Simulation summary

Within r2SCAN+rVV10, harmonic, ordered GaSb0.25As0.75 in P-43m, no. 215 is found to have a 1D u_rms(Sb) at 298 K (r2SCAN+rVV10) of 0.0886 Å.
Within r2SCAN+rVV10, harmonic, Al5Sb3Te3 in Pmm2, no. 25 is found to have a 1D u_rms(Sb) at 298 K (r2SCAN+rVV10) of 0.102 Å.
ordered Pd2Sb0.5As0.5 in Cmc2_1, no. 36 was studied in r2SCAN+rVV10, harmonic, where its 1D u_rms(Sb) at 298 K (r2SCAN+rVV10) equals 0.0872 Å.
Ga2SbAs in I-42d was studied in r2SCAN+rVV10, harmonic, where its 1D u_rms(Sb) at 298 K (r2SCAN+rVV10) equals 0.0924 Å.